Computed values

When an ordered monolayer of the thiol C10H5F17S (R-SH → RS* + ½ H2, R = 1H,1H,2H,2H-perfluorodecyl) on bare (100)-oriented TiC surface (3.06 molecules per nm², 2 per cell) is calculated with rev-vdW-DF2, the number of gauche bonds in the tails is 0 per cell, the mean number of bonds to the surface is 4 per molecule, the mean bond length from the molecule's S to the surface's C is 1.81 Å and the mean bond length from the molecule's S to the surface's Ti is 2.81 Å.
We ran optB86b-vdW on r²SCAN geometries on a vanadium substitutional on Si in orthorhombic RhSi (space group #62) (remark: not checked against measurements) and found that its solution energy (against bulk V and bulk Si) is 2.08 eV.
When substitutional H at a top-layer Al site of the Al/Ru-terminated RuAl(110) surface (H sits at the side of the vacancy, whose formation is included) is calculated with BEEF-vdW on rescaled rev-vdW-DF2 geometries (remark: the same calculation in rev-vdW-DF2 missed its lab check on pure metals), the substitution energy (H taken from gaseous ½ H2, Al returned to solid Al) is 2.61 eV and the segregation energy (from the like site 4.2 Å deep, negative if this site is favored) is -1.45 eV.
When an O atom (bonded to 4 Zn; 3.14 Å from the defect) at an O vacancy (charge 0; the missing O was bonded to 1 Ga and 2 Zn; nearest metals Zn at 1.6 Å, Zn at 1.6 Å, Ga at 2.4 Å, Zn at 2.7 Å and Zn at 2.8 Å) in non-crystalline Ga-Zn oxide of metal composition Ga:Zn = 1:5 is calculated with HSE06 on r²SCAN geometries (remark: such values missed their lab check; a learned potential made the glass), the quadrupole coupling C_Q of ¹⁷O is -2.40 MHz.
We ran rev-vdW-DF2 on a subsurface N interstitial at the Rh(211) stepped surface (the most weakly bound atom of an adsorbed layer of 9.9 N atoms/nm² (7 per cell), with the others left on the surface, most stable site up to 2.15 Å deep) (remark: a whole plane shifted sideways, so it may depend on the slab's size) and found that its vibrational frequency of N in the fixed host (lowest of three modes) is 504 cm⁻¹, its vibrational frequency of N in the fixed host (middle of three modes) is 515 cm⁻¹ and its vibrational frequency of N in the fixed host (highest of three modes) is 660 cm⁻¹.
When the reaction O-H* + O-GeBr3* → (O)2GeBr2* + HBr (later ligand exchange; following O-H* + GeBr4 → O-GeBr3* + HBr; the grafted Ge is bonded to one O of the surface) on amorphous SiO2 with 4.1 OH per nm² (1.45 nm² cell) is calculated with r²SCAN+rVV10 (remark: one patch of a glass that a learned potential made; charges from the smooth valence density), the Bader charge of the reacting Ge atom at the transition state is 1.94 e and the Bader charge of the reacting Br atom at the transition state is -0.49 e.
When an O atom (bonded to 1 In and 3 Zn; 3.16 Å from the defect) at an O vacancy (charge +2; the missing O was bonded to 4 Zn; nearest metals Zn at 2.1 Å, Zn at 2.4 Å, Zn at 2.5 Å, Zn at 3.1 Å and Zn at 3.2 Å) in non-crystalline In-Zn oxide of metal composition In:Zn = 1:5 is calculated with r²SCAN (remark: not checked against measurements; a learned potential made the glass; includes a lasting rearrangement of the glass; without the cell's charged background, about 0.2 eV higher per unit of positive charge; with the core hole its sign may differ), the initial-state O 1s binding-energy shift (relative to its element's mean in the defect-free film) is 0.09 eV and the initial-state O 1s binding-energy shift (relative to the same atom without the defect) is -0.14 eV.
We ran optB88-vdW//rev-vdW-DF2 on CH3 adsorbed on Ru/Si-terminated CsCl-type RuSi(110) precovered with 8.2 CH3 per nm² (0.97 nm² cell) (remark: the same calculation in rev-vdW-DF2 missed its lab check on clean surfaces; the surface itself rearranges; the layer rearranges into a higher form than its reference, and a lower one may exist) and found that its adsorption energy (negative if bound) is -0.94 eV and its change in adsorption energy from the clean surface (positive if weaker) is 0.86 eV.